DFT-LDA gives the trigonal Co$_{3}$AuSn$_{2}$(10$\bar{1}$0) surface in P$\bar{3}$m1 (thickness t = 11.2 Å) (remark: doubtful: it includes the strain energy of another functional's geometry) a surface energy of 2.0 J m⁻².

GGA-PBEsol gives the tetragonal Ta$_{3}$Mo(100) surface in I4/mmm (thickness t = 11.5 Å) a vacuum work function of 4.8 eV.

GW (G0W0 from PBEsol) gives the orthorhombic B$_{2}$NP(100) surface in Pmn2$_{1}$ (thickness t = 10.0 Å) a theoretical smallest direct gap of 3.019 eV.

optB88-vdW predicts that Sr on the Bi site (6-fold site) in pilsenite (Bi$_{4}$Te$_{3}$) (sublattice concentration 1/16) has a ΔE$_{sub}$ of -2.7 eV.

r²SCAN gives the (010) surface of Ti2Ta2Zn in Fmmm (8.7 Å film) a surface energy of 2.0 J m⁻².

r²SCAN predicts that the (010) surface of AlSb in Cm (8.0 Å film) has a vacuum work function of 4.5 eV. As measured, AlSb (zincblende, F-43m) has a work function of 4.86 eV.

PBEsol+U gives the rhombohedral CaPuO$_{4}$(11$\bar{2}$0) surface in R$\bar{3}$m (thickness t = 7.7 Å) (remark: doubtful: it includes the strain energy of another functional's geometry) a surface energy of 0.8 J m⁻².

r²SCAN gives rhombohedral CaSb$_{7}$Te$_{6}$ in R3m (far configuration) an a of 8.677 angstrom, a unit cell dimension c of 42.94 angstrom and a minimum distance between the two calcium atoms of 6.710 angstrom.